vdW-DF predicts that Si3C2Ge (I-4m2) (-0.8% uniaxial strain along [110]) has a N(E) within ~0.2 eV of E_F of 0.191 states/eV per atom.

WC gives TaTiSi2 (Cmmm) (on the lattice of HfTiSi2) (remark: doubtful) a N(E) within ~0.2 eV of E_F of 0.590 states/eV per atom.

WC gives the Li-Au compound LiAu₃ (I4/mmm) (+2.25% biaxial strain in the (001) plane, other dimensions held) a N(E) within ~0.2 eV of E_F of 0.253 states/eV per atom, a Fermi velocity averaged over the Fermi surface of 10.59 10⁵ m/s, an E_strain of 13.78 meV atom⁻¹ and an average in-plane normal stress (+ tensile, − compressive) of 5.615 GPa.

PBE predicts that the niobium zirconium oxide NbZr₂O₆ (I4/mmm) (+3.6% biaxial strain in the (110) plane) has a N(E) within ~0.2 eV of E_F of 0.593 states/eV per atom, an E_strain of 45.15 meV atom⁻¹ and an average in-plane normal stress (+ tensile, − compressive) of 17.78 GPa.